First-principles data

r²SCAN+U gives CrInMgO4 (space group P4122) (at 600 kelvin) a phonon frequency at which cumulative κ_lat reaches 50% of the total of 71 1/cm and a phonon frequency at which cumulative κ_lat reaches 90% of the total of 218 1/cm.

r²SCAN+U gives Mn2Si(P2O7)2 (space group C2/c) (at 600 K) a phonon frequency at which cumulative κ_lat reaches 50% of the total of 68 1/cm and a phonon frequency at which cumulative κ_lat reaches 90% of the total of 607 1/cm.

DFT (r2SCAN) predicts that Cu2SnS3 (space group Cmc21) (at 300 K) has a phonon frequency at which cumulative κ_lat reaches 50% of the total of 37 1/cm and a phonon frequency at which cumulative κ_lat reaches 90% of the total of 78 1/cm.

DFT (r2SCAN) predicts that LiLa2VO6 (space group P-1) (at 300 K) has a phonon frequency at which cumulative κ_lat reaches 50% of the total of 60 1/cm and a phonon frequency at which cumulative κ_lat reaches 90% of the total of 324 1/cm.

r²SCAN+rVV10 predicts that GaSr2SiP (space group P21/m) (at 600 kelvin) has a phonon frequency at which cumulative κ_lat reaches 50% of the total of 47 1/cm and a phonon frequency at which cumulative κ_lat reaches 90% of the total of 115 1/cm.

r²SCAN+U predicts that NiZnF6 (space group R-3) (at 300 kelvin) has a phonon frequency at which cumulative κ_lat reaches 50% of the total of 63 1/cm and a phonon frequency at which cumulative κ_lat reaches 90% of the total of 118 1/cm.

DFT (r2SCAN) predicts that NiGaCr4Se8 (space group F-43m) (at 600 K) has a phonon frequency at which cumulative κ_lat reaches 50% of the total of 48 1/cm and a phonon frequency at which cumulative κ_lat reaches 90% of the total of 112 1/cm.

DFT (r2SCAN) gives SnCr4Se8 (space group R-3m) (at 300 kelvin) a phonon frequency at which cumulative κ_lat reaches 50% of the total of 41 1/cm and a phonon frequency at which cumulative κ_lat reaches 90% of the total of 82 1/cm.

r²SCAN+U gives MgNiGeO4 (space group Imma) (at 300 K) a phonon frequency at which cumulative κ_lat reaches 50% of the total of 88 1/cm and a phonon frequency at which cumulative κ_lat reaches 90% of the total of 193 1/cm.

r²SCAN+U predicts that VCa5O6 (space group C2/m) (at 600 kelvin) has a phonon frequency at which cumulative κ_lat reaches 50% of the total of 93 1/cm and a phonon frequency at which cumulative κ_lat reaches 90% of the total of 239 1/cm.

DFT (r2SCAN) gives WLu2O6 (space group P2/c) (at 300 kelvin) a phonon frequency at which cumulative κ_lat reaches 50% of the total of 51 1/cm and a phonon frequency at which cumulative κ_lat reaches 90% of the total of 129 1/cm.

DFT (r2SCAN) gives Ba2CuB2O6 (space group C2/m) (at 600 kelvin) a phonon frequency at which cumulative κ_lat reaches 50% of the total of 57 1/cm and a phonon frequency at which cumulative κ_lat reaches 90% of the total of 219 1/cm.